Simulation summary

Q: What does r2SCAN give for Ca4Au4BiSb3 (P-43m, no. 215) (lattice fixed to that of Sr4Au4BiSb3)?
A: The frequency of the lowest Γ-point optical mode (negative values denote imaginary frequencies) is 34.00 cm^-1.

Task: estimate the PBEsol result for ZnInGaSe2STe (P1).
Answer: volume 26 Å^3/atom

Q: What does HSE06 give for Mg3Hf2TiIr3Ga3 (Imm2, no. 44) (+1.2% (001) biaxial strain)?
A: The computed band gap is 1.5 eV.

Q: What does LDA give for PdTeIBr (P2_1/m, no. 11) (remark: doubtful: it includes the strain energy of another functional's geometry)?
A: The mixing energy relative to PdTeI2 and PdTeBr2 in the P21/m structure is 11.91 meV per atom.